Simulation summary

Calculations on a surface O atom (bonded to H and Si, and to Hf of the adsorbate; level with the adsorbate-free surface's top heavy atom) beside the adsorbed product of the step O-Hf(NEtMe)3* → O-Hf(NEtMe)(NMeCHMe)* + HNEtMe (earlier: Hf(NEtMe)4 binds at O-H and loses NEtMe as HNEtMe) on α-cristobalite SiO2(101) surface with 4.9 single silanol groups per nm² (at a coverage of 0.61/nm²) with r2SCAN ΔSCF on r2SCAN+rVV10 geometries (remark: its lab check passed, but had no case like this; the product may have lower forms) yield a core-level O 1s binding energy (from the vacuum level of the adsorbate-free surface, calibrated to one measured line) of 539.68 eV, a core-level O 1s binding-energy shift (relative to the substrate's own line) of 1.71 eV, an initial-state part of the O 1s shift (relative to the substrate's own line) of 1.59 eV and a final-state (screening) part of the O 1s shift (relative to the substrate's own line) of 0.12 eV.